* CsPb₂PdBr₈ (cesium lead palladium bromide) (space group P1̄): DFT-HSE06 size of the largest magnetic moment inside any palladium atomic sphere 0.50 μ_B, size of the largest magnetic moment inside any bromine atomic sphere 0.14 μ_B
* Ba6AgBi2I3 (space group C2/m): DFT-HSE06 size of the largest magnetic moment inside any silver atomic sphere 0.12 μ_B
* KPbCu₂Br₆ (potassium lead copper bromide) (space group P1): DFT-HSE06 size of the largest magnetic moment inside any copper atomic sphere 0.43 μ_B
* Cs₃Cu₂MnBr₈ (cesium copper manganese bromide) (space group P3̄m1): DFT-HSE06 size of the largest magnetic moment inside any manganese atomic sphere 4.46 μ_B, size of the largest magnetic moment inside any copper atomic sphere 0.21 μ_B
* RuC₄O₄F₆ (space group P1̄): DFT-HSE06 size of the largest magnetic moment inside any ruthenium atomic sphere 0.76 μ_B
* uranium orthosilicate (USiO₄) (space group I4₁/amd): DFT-HSE06 size of the largest magnetic moment inside any uranium atomic sphere 1.70 μ_B
* Cs3Pa2Se5F2 (space group I4/mmm): DFT-HSE06 size of the largest magnetic moment inside any protactinium atomic sphere 0.78 μ_B
* KMnBr4 (space group P-1): DFT-HSE06 size of the largest magnetic moment inside any manganese atomic sphere 3.96 μ_B
* OsOCl₄ (space group I4/m): DFT-HSE06 size of the largest magnetic moment inside any osmium atomic sphere 0.68 μ_B, size of the largest magnetic moment inside any chlorine atomic sphere 0.14 μ_B
* UTa3O10 (space group Fddd): DFT-HSE06 size of the largest magnetic moment inside any uranium atomic sphere 0.77 μ_B
* Ca₃RuN₃ (calcium ruthenium nitride) (space group Cmcm): DFT-HSE06 size of the largest magnetic moment inside any ruthenium atomic sphere 0.43 μ_B, size of the largest magnetic moment inside any nitrogen atomic sphere 0.13 μ_B
* Cu2TiF8 (space group C2/m): DFT-HSE06 size of the largest magnetic moment inside any copper atomic sphere 0.81 μ_B, size of the largest magnetic moment inside any fluorine atomic sphere 0.12 μ_B
* Cs₃LiMn₂Br₉ (cesium lithium manganese bromide) (space group P3̄m1): DFT-HSE06 size of the largest magnetic moment inside any manganese atomic sphere 4.34 μ_B
* Ag₃InF₈ (silver indium fluoride) (space group P1): DFT-HSE06 size of the largest magnetic moment inside any silver atomic sphere 0.62 μ_B, size of the largest magnetic moment inside any fluorine atomic sphere 0.18 μ_B
* K2Ni(SO4)2·6H2O (space group P21/c): DFT-HSE06 size of the largest magnetic moment inside any nickel atomic sphere 1.74 μ_B
* BaMn₂Am₂O₇ (barium manganese americium oxide) (space group I4/mmm): DFT-HSE06 size of the largest magnetic moment inside any americium atomic sphere 5.38 μ_B, size of the largest magnetic moment inside any manganese atomic sphere 3.47 μ_B